Computed values

r²SCAN with HSE06 band edges predicts that the point defect V_S in Ag₂MgSnS₄ (space group I4̄, No. 82) (in the growth that favours it most) (remark: further charges may be stable) has a formation energy with Fermi level at valence band top (charge +2) of 0.71 eV, a formation energy with Fermi level at valence band top (charge +1) of 1.13 eV and a formation energy with Fermi level at valence band top (charge 0) of 1.65 eV.

r²SCAN+rVV10 predicts that a (001)-oriented surface of InGaAlSb₃ (space group Imm2, No. 44) (outermost layer In, subsurface Sb and Al and, on the other side, outermost layer Sb, subsurface Ga, Sb and Al) has a mean surface energy of 0.90 J/m² and a mean tensile surface stress averaged over directions of 0.6 N/m.

r2SCAN meta-GGA gives the (111) surface of Heusler LuPd2In (space group Fm-3m) (ending in Pd over Lu) a work function of 3.95 eV.

r²SCAN+rVV10 gives a small hole polaron in Ba₂ZrS₄ (space group I4/mmm, No. 139) (remark: The perfect crystal gains by a distortion that a defect or a carrier set off in another calculation, so it is probably unstable at 0 K, and these numbers are for the undistorted form) a trapping energy of 0.03 eV, a level above valence band of 0.90 eV, a distortion energy of 0.77 eV and a hopping barrier of 0.03 eV.

r²SCAN with HSE06 band edges predicts that the point defect V_F in Na₅Nd₄Si₄O₁₆F (space group I4̄, No. 82) (remark: further charges may be stable) has a unpaired electrons (charge +1) of 0.00, a unpaired electrons (charge 0) of 1 and a unpaired electrons (charge -1) of 0.00.

r²SCAN with HSE06 band edges gives the point defect V_Te in Cu₂MgSiTeSe₃ (space group Cm, No. 8) (in the growth that favours it most) (remark: further charges may be stable) a formation energy with Fermi level in mid gap of 2.22 eV.

r2SCAN meta-GGA gives the neutral point defect V_Ti in Ti₂Ni₉Rh (space group P4/mmm, No. 123) (Ti-rich) a formation energy of 3.19 eV.

HSE06 hybrid DFT gives K vacancy in K2Zn(H2P2O7)2·2H2O (space group P-1) (remark: further charges may be stable) a transition level above valence band (0/-1) of 1.03 eV and a transition level below conduction band (0/-1) of 6.10 eV.

r²SCAN with HSE06 band edges gives substitutional vanadium on the Zn site in double perovskite La₂ZnTiO₆ (in the growth that favours it most) (remark: further charges may be stable) a formation energy with Fermi level at valence band top (charge +3) of -7.55 eV, a formation energy with Fermi level at valence band top (charge +2) of -5.57 eV, a formation energy with Fermi level at valence band top (charge +1) of -2.94 eV and a formation energy with Fermi level at valence band top (charge 0) of 0.27 eV.

r²SCAN with HSE06 band edges predicts that the point defect Wᵢ in Sr₃WN₄ (space group Pmn2₁, No. 31) (in the growth that favours it most) (remark: further charges may be stable) has a formation energy with Fermi level in mid gap of 5.57 eV.

r2SCAN meta-GGA gives a (130)-oriented surface of calcium titanate-type MgAl₂O₄ (outermost layer MgO, subsurface 2 O) an empty surface states below conduction bottom of 1.62 eV and a tensile surface stress averaged over directions of 4.4 N/m.

HSE06 hybrid DFT predicts that a (011)-oriented surface of K₂NaAlP₂ (space group Ibam, No. 72) (outermost layer P, subsurface K, from the bulk band edges) has an ionization energy of 4.11 eV.

r²SCAN with HSE06 band edges predicts that La on Ba's site in BaMg5As4 (space group P-3m1) (in the growth that favours it most) has a formation energy with Fermi level at valence band top (charge +1) of -1.12 eV and a formation energy with Fermi level at valence band top (charge 0) of 0.24 eV.

r²SCAN+rVV10 with HSE06 band edges gives the point defect V_Se in MgCdZn₂Se₄ (space group I4̄2m, No. 121) (in the growth that favours it most) a formation energy with Fermi level in mid gap of 1.97 eV.

r²SCAN+rVV10 with HSE06 band edges predicts that the point defect Hᵢ in RhSF (space group P3m1, No. 156) has a unpaired electrons (charge +1) of 0.00, a unpaired electrons (charge 0) of 1 and a unpaired electrons (charge -1) of 0.00.

HSE06 on a learned potential's paths predicts that Ag migration by the interstitial mechanism in 2H-AgCoO2 (space group P63/mmc) (charge: 1, path: the easiest) has a migration barrier of 0.13 eV.